DFT results

crystal  system  theory  remark  ΔBE(Zn 2p) relative to the Zn mean in the defect-free film [eV]
melt-quenched amorphous InGaZnO₄ (quench rate 3 K/ps)  Zn atom (neighbours O at 1.88, 1.89, 2.01 and 2.36 Å; nearest metal In at 3.13 Å), defect-free, melt-quenched sample 3  LAK ΔSCF on r²SCAN geometries  not checked against measurements; a learned potential made the glass  0.16